crystal; symmetry; theory; result
Ba2Pd3AuIn4; P-4m2; DFT-r2SCAN; "interband ε2 (3 eV) 5.8; interband ε2 (5 eV) 5.0"
Co6AlGe; P4/mmm; DFT-r2SCAN; "interband ε2 (0.5 eV) 31; interband ε2 (0.75 eV) 35; interband ε2 (1 eV) 42; interband ε2 (1.25 eV) 26; interband ε2 (1.5 eV) 24; interband ε2 (2 eV) 15"
SnTi4C2S; P-6m2, no. 187; DFT-r2SCAN; "interband ε2 (3 eV) 12; interband ε2 (5 eV) 12"
AlBaF6; R-3m, no. 166; DFT-r2SCAN; "interband ε2 (0.5 eV) 7.8; interband ε2 (0.75 eV) 3.8; interband ε2 (1 eV) 2.6; interband ε2 (1.25 eV) 1.0; interband ε2 (1.5 eV) 0.40; interband ε2 (2 eV) 0.12"
Zn5Y2Si; Cmcm, no. 63; DFT-r2SCAN; "interband ε2 (0.5 eV) 53; interband ε2 (0.75 eV) 42; interband ε2 (1 eV) 31; interband ε2 (1.25 eV) 32; interband ε2 (1.5 eV) 24; interband ε2 (2 eV) 22"
Au2ScBaSb2; P-3m1, no. 164; r2SCAN+rVV10; "interband ε2 (3 eV) 10; interband ε2 (5 eV) 7.8"
ordered PdSn0.5Ge0.5; Pmn2_1, no. 31; DFT-r2SCAN; "interband ε2 (0.5 eV) 39; interband ε2 (0.75 eV) 26; interband ε2 (1 eV) 32; interband ε2 (1.25 eV) 32; interband ε2 (1.5 eV) 28; interband ε2 (2 eV) 26"
Al2Ba3Sb4; C2/m, no. 12; r2SCAN+rVV10; "interband ε2 (3 eV) 14; interband ε2 (5 eV) 9.1"
Ti6Ge2Si; P-62m, no. 189; DFT-r2SCAN; "interband ε2 (0.5 eV) 46; interband ε2 (0.75 eV) 30; interband ε2 (1 eV) 35; interband ε2 (1.25 eV) 42; interband ε2 (1.5 eV) 33; interband ε2 (2 eV) 15"
AlTa2C MAX phase; -; DFT-r2SCAN; "interband ε2 (3 eV) 15; interband ε2 (5 eV) 8.8"
Al7Cu16Zr6; Fm-3m, no. 225; DFT-r2SCAN; "interband ε2 (0.5 eV) 87; interband ε2 (0.75 eV) 84; interband ε2 (1 eV) 48; interband ε2 (1.25 eV) 33; interband ε2 (1.5 eV) 27; interband ε2 (2 eV) 21"
Y4SiTeS2; P2/m, no. 10; DFT-r2SCAN; "interband ε2 (3 eV) 6.4; interband ε2 (5 eV) 7.1"